{"compound": "(0001) face of beta-Si3N4 carrying 6.0 OH and 6.0 NH groups per square nanometer", "system": "etch step (*N)2(*NH)SiF + HF(g) → (*N)2SiF2···*NH2 (HF adding across the Si-N back bond (to *NH), with a neighbouring group of the surface as the proton's relay), simulation cell of 1.50 nm²", "method": "transition-state theory on r2SCAN+rVV10", "remark": "this method missed its lab check on barriers; the surface is metastable, as it has a lower form", "log10 of the rate of crossing the barrier in s⁻¹ (from the gas at 1 Torr, per free site, 25 °C)": -9.1, "log10 of the rate of crossing the barrier in s⁻¹ (from the gas at 1 Torr, per free site, 250 °C)": -4.4, "log10 of the rate of crossing the barrier in s⁻¹ (from the gas at 1 Torr, per free site, 600 °C)": -1.8, "log10 of the rate constant of crossing the barrier in s⁻¹ (from the adsorbed state, 25 °C)": -7.8, "log10 of the rate constant of crossing the barrier in s⁻¹ (from the adsorbed state, 250 °C)": 0.7, "log10 of the rate constant of crossing the barrier in s⁻¹ (from the adsorbed state, 600 °C)": 5.1}
{"compound": "clean Ge(001)-(2×1)", "system": "reaction Si2H6(g) → Si2H5* + H* (dissociative adsorption) at the two atoms of one dimer (bare Ge and bare Ge), A = 2.56 nm² per surface cell", "method": "transition-state theory on rev-vdW-DF2//r2SCAN+rVV10", "remark": "r2SCAN+rVV10 missed its lab check on barriers", "log10 of the rate of crossing the barrier in s⁻¹ (from the gas at 1 Torr, per free site, 300 °C)": 0.1, "log10 of the rate of crossing the barrier in s⁻¹ (from the gas at 1 Torr, per free site, 400 °C)": 0.3, "log10 of the rate of crossing the barrier in s⁻¹ (from the gas at 1 Torr, per free site, 500 °C)": 0.5, "log10 of the rate constant of crossing the barrier in s⁻¹ (from the adsorbed state, 300 °C)": 7.6, "log10 of the rate constant of crossing the barrier in s⁻¹ (from the adsorbed state, 400 °C)": 8.3, "log10 of the rate constant of crossing the barrier in s⁻¹ (from the adsorbed state, 500 °C)": 8.8}
{"compound": "α-cristobalite SiO2(101) at a single-silanol coverage of 4.9 groups/nm²", "system": "etch step (*O)2(*S)SiF + CH3F(g) → (*O)2SiF2 + *S(CH3) (CH3F breaking the Si-S back bond; S in place of one of the site's O neighbours), simulation cell of 1.63 nm²", "method": "transition-state theory on HSE06-D3(BJ)//r2SCAN+rVV10", "remark": "r2SCAN+rVV10 missed its lab check on barriers", "log10 of the rate of crossing the barrier in s⁻¹ (from the gas at 1 Torr, per free site, 25 °C)": -26.2, "log10 of the rate of crossing the barrier in s⁻¹ (from the gas at 1 Torr, per free site, 250 °C)": -14.3, "log10 of the rate of crossing the barrier in s⁻¹ (from the gas at 1 Torr, per free site, 600 °C)": -7.7, "log10 of the rate constant of crossing the barrier in s⁻¹ (from the adsorbed state, 25 °C)": -22.2, "log10 of the rate constant of crossing the barrier in s⁻¹ (from the adsorbed state, 250 °C)": -8.0, "log10 of the rate constant of crossing the barrier in s⁻¹ (from the adsorbed state, 600 °C)": -0.5}
{"compound": "clean Si(001)-(2×1) under +3.0% biaxial strain", "system": "reaction Si2H6(g) → SiH3* + SiH3* (dissociative adsorption; the two halves go to facing atoms of two dimer rows) at whichever two nearby dimer atoms give the lowest path (bare Si and bare Si), A = 2.51 nm² per surface cell", "method": "transition-state theory on rev-vdW-DF2//r2SCAN+rVV10", "remark": "r2SCAN+rVV10 missed its lab check on barriers; a bare dimer is flat rather than buckled in some state; a barrierless path may exist; a spin crossing wasn't calculated; on this stretched face a flat dimer may be lower", "log10 of the rate of crossing the barrier in s⁻¹ (from the gas at 1 Torr, per free site, 400 °C)": 1.9, "log10 of the rate of crossing the barrier in s⁻¹ (from the gas at 1 Torr, per free site, 600 °C)": 2.1, "log10 of the rate of crossing the barrier in s⁻¹ (from the gas at 1 Torr, per free site, 800 °C)": 2.2, "log10 of the rate of crossing the barrier in s⁻¹ (from the gas at 1 Torr, per free site, 1000 °C)": 2.4, "log10 of the rate constant of crossing the barrier in s⁻¹ (from the adsorbed state, 400 °C)": 8.4, "log10 of the rate constant of crossing the barrier in s⁻¹ (from the adsorbed state, 600 °C)": 9.4}